Task: estimate the DFT-r2SCAN result for orthorhombic YSc in #51.
Answer: average volume per atom 29.2 A^3/atom

Q: What does r2SCAN+rVV10 give for cubic Na<sub>6</sub>PbBr<sub>8</sub> in #225?
A: The average net Bader charge per Na atom is 0.88 e, the average net Bader charge per Pb atom is 1.14 e and the average net Bader charge per Br atom is -0.80 e.

Q: What does DFT-r2SCAN give for tetragonal Sr<sub>2</sub>MgZn<sub>3</sub>Sn<sub>4</sub> in #115?
A: The stiffness matrix element C<sub>11</sub> is 78.7 GPa, the stiffness matrix element C<sub>12</sub> is 43.2 GPa, the stiffness matrix element C<sub>13</sub> is 26.6 GPa, the stiffness matrix element C<sub>33</sub> is 105 GPa, the stiffness matrix element C<sub>44</sub> is 31.8 GPa and the stiffness matrix element C<sub>66</sub> is 25.3 GPa.

Q: What does DFT-r2SCAN give for AcCuO3 in #221?
A: The Im ε<sub>inter</sub> at ħω = 0.5 eV is 0.00, the Im ε<sub>inter</sub> at ħω = 0.75 eV is 3.4, the Im ε<sub>inter</sub> at ħω = 1 eV is 52, the Im ε<sub>inter</sub> at ħω = 1.25 eV is 25, the Im ε<sub>inter</sub> at ħω = 1.5 eV is 17 and the Im ε<sub>inter</sub> at ħω = 2 eV is 6.9.

Q: What does r2SCAN+U give for tetragonal K<sub>3</sub>Cu<sub>2</sub>CoF<sub>9</sub> in #123?
A: The average volume per atom is 13.2 A^3/atom.

Task: estimate the DFT-r2SCAN result for tetragonal La<sub>2</sub>Rh<sub>5</sub>C<sub>3</sub> in #127.
Answer: Im ε<sub>inter</sub> at ħω = 0.5 eV 61, Im ε<sub>inter</sub> at ħω = 0.75 eV 36, Im ε<sub>inter</sub> at ħω = 1 eV 32, Im ε<sub>inter</sub> at ħω = 1.25 eV 24, Im ε<sub>inter</sub> at ħω = 1.5 eV 20 and Im ε<sub>inter</sub> at ħω = 2 eV 19

Q: What does DFT-HSE06 give for SrCa3Hf4O12 in Pm?
A: The theoretical smallest direct band-gap energy E<sub>g</sub>,dir is 6.07 eV, the theoretical fundamental gap including spin–orbit effects is 5.99 eV and the theoretical lowest direct energy gap with spin–orbit effects is 5.99 eV.

Task: estimate the r2SCAN+rVV10 result for La3As2Se in Immm.
Answer: centroid of the occupied As 4p PDOS (E<sub>F</sub> = 0) -2.49 eV, n(Se 4p) per atom summed over filled states 4.5 and centroid of the occupied Se 4p PDOS (E<sub>F</sub> = 0) -4.12 eV

Q: What does DFT-r2SCAN give for orthorhombic Pt<sub>2</sub>CuGe in #63?
A: The magnitude of the Ge quadrupole coupling constant is 24.7 MHz and the highest ν<sub>NQR</sub>(Ge) is 4.10 MHz.

Q: What does DFT-r2SCAN give for orthorhombic Ba<sub>3</sub>Al<sub>2</sub>Si<sub>3</sub> in #63?
A: The reflectance (λ = 450 nm) is 50 %, the reflectance (λ = 550 nm) is 47 %, the reflectance (λ = 633 nm) is 46 % and the reflectance (λ = 650 nm) is 46 %.

Task: estimate the DFT-r2SCAN result for orthorhombic Mn<sub>2</sub>Ni<sub>3</sub>Pt<sub>3</sub> in #47.
Answer: shortest Mn–Ni distance 2.59 Å and shortest Ni–Pt distance 2.59 Å

Task: estimate the r2SCAN+U shifted to the HSE06 gap result for trigonal Rb<sub>3</sub>WCl<sub>2</sub>F<sub>6</sub> in #164.
Answer: n(0) 1.57, electronic contribution to the dielectric constant 2.47, index of refraction n for 589 nm light 1.59, long-wavelength birefringence 0.004, birefringence Δn at 589 nm 0.003 and energy at which direct absorption first reaches 1 per micrometre 3.32 eV

Q: What does DFT-r2SCAN give for Ti4Co in I4/m (remark: metallic, and in good metals electrons carry most of the heat)?
A: The K/G is 2.35, the longitudinal wave speed c<sub>L</sub> is 5.98 km/s, the transverse speed of sound is 3.11 km/s, the average elastic wave velocity v<sub>m</sub> is 3.49 km/s, the Debye temperature T<sub>D</sub> is 416 K and the minimum lattice thermal conductivity is 1.1 W/mK.

Task: estimate the DFT-r2SCAN result for La2RhGe3 in P6/mmm.
Answer: main component V<sub>zz</sub> of the EFG tensor at Rh 11.4 ×10²¹ V/m², electric field gradient asymmetry η at the rhodium nucleus 0.00, main component V<sub>zz</sub> of the EFG tensor at Ge 7.39 ×10²¹ V/m², electric field gradient asymmetry η at the germanium nucleus 0.07, magnitude of the Ge quadrupole coupling constant 35.0 MHz and highest ν<sub>NQR</sub>(Ge) 5.83 MHz

Q: What does DFT-r2SCAN give for ScHf7Zr2 in Cmmm?
A: The magnitude of the Zr quadrupole coupling constant is 13.7 MHz and the highest ν<sub>NQR</sub>(Zr) is 3.71 MHz.

Q: What does r2SCAN+U give for trigonal PuAm<sub>2</sub>O<sub>6</sub> in #164?
A: The magnitude of the Pu spin magnetic moment with spin-orbit coupling is 3.47 μ_B, the magnitude of the Am spin magnetic moment with spin-orbit coupling is 4.66 μ_B, the magnitude of the O spin magnetic moment with spin-orbit coupling is 0.10 μ_B and the total spin magnetic moment with spin-orbit coupling is 13.53 μB per formula unit.

Q: What does DFT-r2SCAN give for tetragonal MgZr<sub>2</sub>Ni in #99?
A: The plasma frequency is 4.05 eV, the rms Fermi velocity ⟨v_F²⟩^(1/2) is 4.21 ×10⁵ m/s, the product of electrical resistivity ρ and carrier mean free path λ is 13.7 ×10⁻¹⁶ Ω m², the lowest plasma frequency ω<sub>p</sub> is 3.66 eV, the maximum plasma frequency is 4.24 eV and the ρ × λ (best axis) is 12.6 ×10⁻¹⁶ Ω m².

Q: What does DFT-r2SCAN give for monoclinic Sc<sub>2</sub>Mn<sub>3</sub>Ir in #12?
A: The theoretical fundamental gap including spin–orbit effects is 0.00 eV.

Q: What does DFT-r2SCAN give for tetragonal La<sub>5</sub>AuGe<sub>2</sub> in #140?
A: The main component V<sub>zz</sub> of the EFG tensor at Ge is -4.22 ×10²¹ V/m², the electric field gradient asymmetry η at the germanium nucleus is 0.39, the magnitude of the Ge quadrupole coupling constant is 20.0 MHz and the highest ν<sub>NQR</sub>(Ge) is 3.29 MHz.

Q: What does r2SCAN+rVV10 give for AgVICl6 in P1?
A: The average volume per atom is 26.9 A^3/atom.

Q: What does r2SCAN+rVV10 shifted to the HSE06 gap give for monoclinic Na<sub>2</sub>Cd<sub>3</sub>Cl<sub>8</sub> in #12?
A: The n(0) is 1.74, the electronic contribution to the dielectric constant is 3.01, the index of refraction n for 589 nm light is 1.76, the long-wavelength birefringence is 0.008, the birefringence Δn at 589 nm is 0.008 and the ν<sub>d</sub> is 39.

Task: estimate the DFT-r2SCAN result for AuTi5N4 in R-3m.
Answer: stiffness matrix element C<sub>11</sub> 425 GPa, stiffness matrix element C<sub>12</sub> 123 GPa, stiffness matrix element C<sub>13</sub> 167 GPa, stiffness matrix element C<sub>33</sub> 392 GPa, stiffness matrix element C<sub>44</sub> 117 GPa and stiffness matrix element C<sub>14</sub> 28.5 GPa

Q: What does r2SCAN+rVV10 give for monoclinic AcSiS<sub>3</sub> in #14?
A: The VB1–VB2 splitting is 0.20 eV.

Q: What does DFT-r2SCAN give for rhombohedral Sc<sub>3</sub>TiRu<sub>4</sub> in #166?
A: The Im ε<sub>inter</sub> at ħω = 0.5 eV is 29, the Im ε<sub>inter</sub> at ħω = 0.75 eV is 16, the Im ε<sub>inter</sub> at ħω = 1 eV is 6.3, the Im ε<sub>inter</sub> at ħω = 1.25 eV is 3.6, the Im ε<sub>inter</sub> at ħω = 1.5 eV is 7.5 and the Im ε<sub>inter</sub> at ħω = 2 eV is 17.